Simulation summary

Sr2TiSnO6 in I4/m (+3% uniaxial strain parallel to [001]) was studied in PBE, where its theoretical energy band gap equals 2.72 eV.

ordered Ga0.5Sc0.5N in P-6m2 was studied in GLLB-SC, where its theoretical energy band gap equals 1.26 eV.

HfTiO4 in I-4m2 (at 5 GPa) was studied in PBE0, where its theoretical energy band gap equals 4.61 eV. In experiments on HfTiO4 (orthorhombic, Pbcn), the optical gap is 3.42 eV (film, annealed, indirect allowed transition, XPS Hf:Ti 0.38:0.62, optical absorption).

Within rSCAN, ZrMoSiGe in Pmmm is found to have a theoretical energy band gap of 0.00 eV.